Computed values

| crystal | space group | case | theory | remark | result |
|---|---|---|---|---|---|
| amorphous Si4O5N2 | - | reaction Si-O + H2O → Si-OH + H-O of one molecule with one Si-O bond, at one 1.61 Å bond picked as typical, with the attacked Si bonded to 3 O and 1 N, and the leaving O to 2 Si at an angle of 149° to the bond | r²SCAN+rVV10 | barely checked against measurements; a learned potential made the glass; probably about 0.2 eV too low, to judge by coupled cluster on molecules | barrier height ΔE‡ relative to the infinitely separated molecule and glass 1.83 eV; activation barrier ΔE‡ referenced to the molecule's most stable precursor state at the bond 2.02 eV |
| splitting of Si(CH3)2(OH)–OSi(OH)3 (a cluster mimicking low-k organosilica) at the Si–O bond by HF2⁻ under aqueous conditions | - | 3 extra explicit H2O, [etchant] = 1 M, direct route, no adduct | ωB97M-V/SMD//B3LYP-D4 | this method missed its lab check | Gibbs free energy of the reactant complex relative to the separated reactants at 25 °C 0.1 kJ/mol; ΔG‡ relative to separated reactants (Si-F forming, Si-O breaking, H transfer, 25 °C) 79.0 kJ/mol; free energy of the product complex with respect to the isolated reactants at 25 °C 6.2 kJ/mol |
| gaseous Si(OH)3(OEt) | - | name: ethoxytrihydroxysilane | binary-encounter-Bethe (BEB) theory on Hartree-Fock orbitals with an ωB97M-V threshold | not checked against measurements | 12 eV total electron ionisation (EI) cross-section 0.111 Å²; 15 eV total electron ionisation (EI) cross-section 0.676 Å²; 20 eV total electron ionisation (EI) cross-section 3.15 Å²; 30 eV total electron ionisation (EI) cross-section 7.71 Å²; 50 eV total electron ionisation (EI) cross-section 12.2 Å²; 70 eV total electron ionisation (EI) cross-section 13.6 Å² |
| Al7BN8 | No. 8 | hafnium incorporated on the boron sublattice (Hf_B), chemically ordered alloy | DD-RSH-CAM | a lower state may be missing; a charge may not be stable; this method missed its lab check on levels | PL band width W(300 K) for hole capture by the 0 state 0.63 eV |
| wurtzite-type CoO(0001) surface with a bridging OH coverage of 5.7 nm⁻² (model of the native oxide of Co) | - | tetrakis(dimethylamido)hafnium adsorbed on a full inhibitor layer of aniline (bound by aniline + OH* → C6H6N* + H2O; 3.6 per nm²), cell footprint 1.40 nm² | transition-state theory on rev-vdW-DF2//r²SCAN+rVV10 | not checked against measurements; this method nearly closes the oxide's gap; with estimated vibrations | log10 k_des (k_des in s⁻¹) for desorption of the intact molecule at 150 °C 12.7 |
| surface-bound CH3C on the Si-terminated (112) plane of tetragonal-phase WSi2 | - | 1.24 nm² of surface per periodic cell | rev-vdW-DF2 | the surface itself rearranges | eΦ at an adsorbate coverage of 8.8 per nm² 3.76 eV; q_Bader per adsorbate (average, 8.8 nm⁻²) -1.68 e |
| AlN (aluminium nitride) | - | chlorine incorporated on the nitrogen sublattice (Cl_N), 1×10²⁰ cm⁻³ neutral defects, Cl displaced from the lattice site after relaxation | PBEsol (partly with r²SCAN force constants) + T-matrix and Boltzmann transport | the same calculation in r2SCAN missed its lab check; the change in the bonds probably reaches beyond the atoms calculated | average inverse relaxation time for phonon-defect scattering at 2 THz (force-constant change ΔK only) 12 ns⁻¹; average inverse relaxation time for phonon-defect scattering at 3 THz (force-constant change ΔK only) 290 ns⁻¹; average inverse relaxation time for phonon-defect scattering at 4 THz (force-constant change ΔK only) 230 ns⁻¹; average inverse relaxation time for phonon-defect scattering at 6 THz (force-constant change ΔK only) 120 ns⁻¹; average inverse relaxation time for phonon-defect scattering at 8 THz (force-constant change ΔK only) 160 ns⁻¹; average inverse relaxation time for phonon-defect scattering at 12 THz (force-constant change ΔK only) 220 ns⁻¹ |
| Si(111) with one H on each top Si atom | - | etch step (*Si)2SiF2 + HF(g) + NH3(g) → (*Si)SiF3 + *SiH + NH3(g) (HF breaking the Si-Si back bond, with NH3 as the proton's relay; once the site has reacted with 1 HF), simulation cell with a 1.15 nm² cross-section parallel to the surface | rev-vdW-DF2//r²SCAN+rVV10 | not checked against measurements | total co-adsorption energy of the two molecules in the initial state, negative for binding -0.93 eV; energy change of reaction, separated reactants to products after desorption -1.07 eV; reaction energy to the adsorbed products, referenced to the separated reactants, excluding desorption -1.25 eV; E_des of the gaseous product 0.18 eV |
| free pair of neutral boron and molybdenum atoms | - | lowest electronic state found, head-on collision, vs. center-of-mass energy | scalar-relativistic CCSD(T) | not checked against measurements | minimum internuclear distance at a collision energy of 1000 eV 0.379 Å; minimum internuclear distance at a collision energy of 3000 eV 0.236 Å |
| a-Al2O3 with chemisorbed Ru(EtCp) (OH: 7.2 nm⁻², bound through O, formed from Ru(EtCp)2 + O-H* with EtCpH released) | - | reaction Ru(EtCp)* + H2 → RuH(EtCp)* + H* (with that H on an atom that held the fragment), 1.11 nm² supercell, gas pressure 10 Pa | transition-state theory on HSE06-D3(BJ)//r²SCAN+rVV10 | not checked against measurements; one patch of a glass that a learned potential made; the slab has a lower form | log10 of the back-reaction rate constant in s⁻¹ at 250 °C 7.5 |
| a vacancy of O at the 180° domain wall on (010) in polar orthorhombic (Pca21) HfO2 | - | with the tetragonal pattern reversed and the polar layers in register, which is locally Pbca, charge +1, defect at (0.25, 0.25, 0.25) of the non-polar parent's cell, 4-fold O site, one defect per 53 Å² of wall, wall moving with oxygen crossing the cation plane | HSE06 on r²SCAN+rVV10 geometries | not checked against measurements | domain-wall motion barrier without the defect, for the same wall area 0.930 eV |
| TaAl3 (tantalum trialuminide) | No. 139 | decohesion between adjacent (001) planes, D0_22 structure | r²SCAN | this method missed its lab check; leaves out plastic flow and lattice trapping | mode I critical stress intensity factor from the Griffith criterion, minimized over crack-front directions 1.13 MPa m^0.5; mode I critical stress intensity factor from the Griffith criterion, maximized over crack-front directions 1.14 MPa m^0.5 |